DFT results

| Crystal | Space group | Case | experiment | Functional | Result |
|---|---|---|---|---|---|
| ZnTiI6 | R-3, no. 148 | - | - | PET-MAD-S 1.6 (machine-learned potential) | bulk modulus 25 GPa |
| ferroelectric LiTaO3 | R3c | -0.5% biaxial strain in the (0001) plane | unstrained LiTaO3 (R3c): smallest direct gap = 4.9 eV (298 K) | PBE0@PBE | computed direct band gap 6.294 eV |
| Cd3HgS2Se2 | Pm | - | - | PET-OMat-S (machine-learned potential) | softest optical mode frequency at q = 0 (negative if unstable) 26.59 cm-1 |
| Si5Ge3 | P-43m, no. 215 | -1.5% uniaxial deformation along [110] | - | SevenNet-0 (machine-learned potential) | softest optical mode frequency at q = 0 (negative if unstable) 117.7 cm-1 |